Simulation summary

Task: estimate the PBE+D3(BJ) result for tetragonal MgGeO<sub>2</sub> (P4mm).
Answer: volume 14.8 Å³ per atom

Task: estimate the AM05 result for trigonal CoNi<sub>5</sub>O<sub>6</sub> (P-3m1).
Answer: volume 8.7 Å³ per atom